When CrRh4Pt4 (I4/mmm) is calculated with r2SCAN, the site moments (Cr) is 2.59 μB, the site moments (Rh) is -0.46 μB and the site moments (Pt) is -0.12 μB. When PuMnCsCl6 (#149) is calculated with r2SCAN+U, the site moments (Mn) is 4.51 μB, the site moments (Pu) is -4.71 μB and the site moments (Cl) is 0.04 μB. When Mo5V6Ti (#65) is calculated with r2SCAN, the site moments (Ti) is 0.38 μB. We ran r2SCAN on Fe6Al2C (P4/mmm) and found that its site moments (Al) is -0.04 μB and its site moments (C) is -0.04 μB.